Computed values

1. SiO2 on Si(001) (model 4), Si atom (bonded to 5 O at 1.66 to 1.81 Å; 1.8 Å from the defect's centre; 3.9 Å into the amorphous SiO2 from the interface) at an O dangling bond (backed by one Si) (charge -1; 3.1 Å into the amorphous SiO2 from the interface) in a stack: PBEsol ΔSCF on HSE06 geometries (remark: atoms' shifts narrowly missed their lab check; one small model of the interface; the frozen core made Si's shifts 12% too large in test molecules) Si 2p chemical shift relative to the same atom in the absence of the defect -0.99 eV, Si 2p binding-energy shift excluding final-state screening, vs. the same atom with no defect -0.85 eV, Si 2p ΔBE, final-state part (with defect minus without, same atom) -0.14 eV
2. a-InGaZnO (In:Ga:Zn = 1:2:1), O atom (bonded to 2 In, 1 Ga and 1 Zn; 2.74 Å from the defect) at an O vacancy holding two H (charge 0; as two H on metals; the missing O was bonded to 1 Ga and 3 Zn; nearest metals Zn at 1.7 Å, Zn at 1.9 Å, Zn at 1.9 Å, Ga at 2.4 Å and In at 3.5 Å): DFT-r2SCAN (remark: not checked against measurements; a learned potential made the glass; includes a lasting rearrangement of the glass; with the core hole its sign may differ) initial-state contribution to the O 1s binding energy shift from the average over O atoms in the defect-free film -0.31 eV, initial-state O 1s core-level binding energy shift relative to the same atom in the defect-free structure -0.04 eV
3. tungsten carbide (space group P-6m2, hexagonal), cleavage along the (11-20) plane, WC-type structure, cut between atomic planes 1.46 Å apart, with W and C outermost on both sides: DFT-r2SCAN (remark: r2SCAN probably overstates the clean faces' magnetism) traction at a rigid opening displacement of 0.15 Å 38.7 GPa, traction at a rigid opening displacement of 0.3 Å 60.1 GPa, traction at a rigid opening displacement of 0.45 Å 69.4 GPa, traction at a rigid opening displacement of 0.55 Å 70.8 GPa, traction at a rigid opening displacement of 0.6 Å 70.4 GPa, traction at a rigid opening displacement of 0.8 Å 64.0 GPa
4. Al in place of Ta in the a-HfO<sub>2</sub> stack between TaN(001) electrodes, with an added 4.8 O/nm², in the electrode's outer plane at interface 1, at a site bonded to 5 N + 1 O, 8.0×10¹³ per cm²: LAK (remark: one site in one model; not checked against measurements) formation energy at the electrode's Fermi level (against fcc Al and bcc Ta) -0.53 eV
5. 1,2,4-triazole adsorbed on W(110), with half a layer of O in threefold hollows (2×1), coverage 0.88 per nm², intact: rev-vdW-DF2 (remark: at best metastable, as a reacted form is lower in r2SCAN+rVV10) shortest adsorbate–surface N–W distance 2.25 Å
6. Mo<sub>3</sub>Al<sub>8</sub> (space group C2/m, monoclinic), missing Mo atom (v<sub>Mo</sub>), the 2a Mo site, cell with β = 101°: PBEsol + defect scattering theory (remark: not checked against measurements; only the initial slope, as a whole at.% may add far less; may not be converged with the cell's size) Tr(Δρ<sub>0</sub>)/(3c) (c → 0) 210 μΩ cm per at.%
7. amorphous WO<sub>3</sub> slab with a surface OH density of 4.1 per nm², modeling the native oxide on tungsten, reaction O-H* + MoO2(acac)2 → O-MoO(OH)(acac)2* (MoO2(acac)2 = bis(acetylacetonato)dioxomolybdenum), 1.46 nm² cell: rev-vdW-DF2//r2SCAN+rVV10 (remark: not checked against measurements; one patch of a glass that a learned potential made) ΔE<sub>r</sub> for forming the adsorbed products from the non-interacting reactants -0.58 eV
8. dissociative electron ionisation of isolated Rh(CO)(PF<sub>3</sub>) (products: Rh(PF<sub>3</sub>), CO⁺, 2 e⁻): ωB97M-V//ωB97X-D3(BJ) (remark: not checked against measurements) minimum energy thermochemically required for the reaction at 0 K 15.43 eV
9. antipolar orthorhombic (Pbca) HfO2 with Nd on 12.5% of the cation sites and compensating vacancies on 3.12% of the O sites, stress-free, one quasi-random Hf28Nd4O62 cell: HSE06 on r2SCAN+rVV10 geometries (remark: not checked against measurements; the polar phase is strongly distorted; 4f levels left out) highest occupied level relative to that of the polar Pca2_1 phase, aligned at the anions -0.09 eV, CBM relative to the polar Pca21 phase's CBM, anion-aligned -0.05 eV
10. step from cyclo[C(CH<sub>2</sub>CH)CH(O)CHCHCHCH]* and O* (initial state) to cyclo[C(CHCH)CH(O)CHCHCHCH]* and OH* (final state) on the Ru(10-11) facet: optB88-vdW//rev-vdW-DF2 (remark: not checked against measurements) reaction energy with each species adsorbed separately 0.09 eV
11. (0001)-oriented α-Al<sub>2</sub>O<sub>3</sub> with its surface hydroxylated to 15.3 bridging OH per nm², O atom (in CH3O3S; bonded to S; accepting 2 H bonds from O; one of 2 alike) of the adsorbed product of the step OH* + MeSO3H → O3SMe* + H2O, coverage 0.73 per nm²: r2SCAN+rVV10 (remark: the product may have lower forms) length of the O–S bond 1.45 Å, smallest hydrogen–acceptor separation in hydrogen bonds donated to this atom by oxygen 2.14 Å, z − z(top heavy atom of the adsorbate-free surface) 2.3 Å
12. the aqueous oxidation of the Si-Si bond of SiF3-SiH3 (a cluster model of silicon) by H2O2, 3 further explicit waters, etchant at 1 mol/L, multistep oxidation: PBE0-D3(BJ)/SMD//B3LYP-D4 (remark: this method missed its lab check) relative Gibbs energy of the pre-reactive complex (25 °C, separated reactants as zero) 29.8 kJ/mol, first transition-state free energy referenced to the reactants at infinite separation (silicon–oxygen bond formation, 25 °C) 35.2 kJ/mol, Gibbs free energy of the first intermediate (adduct) relative to the separated reactants at 25 °C 32.1 kJ/mol, second-intermediate free energy referenced to the free reactants (adduct, 25 °C) 27.0 kJ/mol, Gibbs energy of the third transition state relative to the separated reactants (Si-O forms, Si-Si breaks, O-O breaks and H transfer, 25 °C) 47.7 kJ/mol, Gibbs free energy of the product complex relative to the separated reactants at 25 °C -501.4 kJ/mol
13. Se-site P in free-standing 1T-ZrSe<sub>2</sub> single layer: r2SCAN+rVV10 favoured charge state q for E<sub>F</sub> in the middle of the gap -1 e
14. β-phase Si<sub>3</sub>N<sub>4</sub> (0001) surface with areal densities of 6.0 NH<sub>2</sub>/nm² and 6.0 NH/nm², band of the twist of CH2 bonded to C and Si (mixed with the rock of CH3 bonded to C; the lower in wavenumber of 2 such; one mode per cell) at the reacting site after the step N-H* + Si(nPr)Cl3 → N-Si(nPr)Cl2* + HCl, 1.5 nm² cell: DFT-PBEsol (remark: such values missed their lab check in r2SCAN+rVV10; the product may have lower forms) harmonic vibrational frequency 966 cm^-1
15. ZrO<sub>2</sub> in the polar orthorhombic Pca2_1 structure with Al replacing 6.25% and Si replacing 3.12% of the cations, charge-balanced by vacancies on 1.56% of the O sites, stress-free, one quasi-random Zr29Al2SiO63 cell, single domain, axis 1 the long one and 3 along the polarization as counted from fluorite: DFT-r2SCAN (remark: not checked against measurements; the polar phase is strongly distorted) 33 component of the piezoelectric stress tensor e -1.21 C/m², 31 component of the piezoelectric stress tensor e -1.11 C/m², 32 component of the piezoelectric stress tensor e -1.56 C/m², 15 component of the piezoelectric stress tensor e -0.25 C/m², 24 component of the piezoelectric stress tensor e 0.95 C/m²
16. isolated neutral F–Ru atom pair, lowest electronic state found, head-on collision, by centre-of-mass energy: scalar-relativistic r2SCAN (remark: not checked against measurements) minimum interatomic separation R<sub>min</sub> in a collision at 1000 eV 0.4612 Å, minimum interatomic separation R<sub>min</sub> in a collision at 3000 eV 0.3014 Å